Simulation summary

Q: What does PBEsol+D3 give for C6H14N2 (P2_1/c)?
A: The calculated min. direct gap is 4.426 eV.

Q: What does RPA@r2SCAN give for InTaO4 (Pnc2)?
A: The relative energy vs. P2/c ordering is 25.72 meV atom⁻¹.

Task: estimate the r2SCAN meta-GGA result for In3Ga4P4As3 (R3m) (-4.5% equibiaxial strain in (0001), other strain components zero).
Answer: calculated band gap 0.76 eV

Task: estimate the DFT (PBEsol) result for FeSnPb (Ima2) ((100)-layered antiferromagnetic order).
Answer: total magnetic moment per atom 0.00 Bohr magnetons per atom